Calculated properties

Task: estimate the rev-vdW-DF2 result for CH3N(CH2)CH2CH2N(CH3)CH3(ads) → CH3N(CH3)CH2CH2NCH3(ads) + CH2(ads) on CoSi2(111) with Si termination.
Answer: length of the breaking C-N bond in the transition state 2.10 Å, transition-state imaginary-mode wavenumber with immobile slab atoms, sign dropped 335 cm-1, net adsorbate charge at the transition state from Bader analysis -0.82 e and ZPVE correction to the forward barrier height -0.10 eV

Q: What does rev-vdW-DF2 give for decomposition of adsorbed CH2NH to adsorbed CH2 and adsorbed NH on the Mo(110) surface?
A: The length of the breaking C-N bond in the transition state is 1.96 Å, the transition-state imaginary-mode wavenumber with immobile slab atoms, sign dropped is 523 cm-1, the net adsorbate charge at the transition state from Bader analysis is -1.14 e and the ZPVE correction to the forward barrier height is -0.09 eV.

Q: What does rev-vdW-DF2 give for the elementary step *CN → *C + *N on Ru(0001) in the presence of 3.9 preadsorbed CN per nm² (1.02 nm² cell)?
A: The length of the breaking C-N bond in the transition state is 1.83 Å, the transition-state imaginary-mode wavenumber with immobile slab atoms, sign dropped is 446 cm-1, the net adsorbate charge at the transition state from Bader analysis is -1.11 e and the ZPVE correction to the forward barrier height is -0.07 eV.

Q: What does rev-vdW-DF2 give for decomposition of adsorbed CH2NH2 to adsorbed CH2 and adsorbed NH2 on the Co(0001) surface?
A: The length of the breaking C-N bond in the transition state is 1.97 Å, the transition-state imaginary-mode wavenumber with immobile slab atoms, sign dropped is 476 cm-1, the net adsorbate charge at the transition state from Bader analysis is -0.49 e and the ZPVE correction to the forward barrier height is -0.11 eV.

Task: estimate the rev-vdW-DF2 result for CNH* → NH* + C* on Si-terminated TiSi2(111) in the C54 structure (remark: the surface itself rearranges).
Answer: length of the breaking C-N bond in the transition state 1.97 Å, transition-state imaginary-mode wavenumber with immobile slab atoms, sign dropped 313 cm-1, net adsorbate charge at the transition state from Bader analysis -2.74 e and ZPVE correction to the forward barrier height -0.07 eV

Task: estimate the rev-vdW-DF2 result for CH2NH2(ads) → CH2(ads) + NH2(ads) on Si-terminated t-MoSi2(112).
Answer: length of the breaking C-N bond in the transition state 2.04 Å, transition-state imaginary-mode wavenumber with immobile slab atoms, sign dropped 538 cm-1, net adsorbate charge at the transition state from Bader analysis -1.06 e and ZPVE correction to the forward barrier height -0.10 eV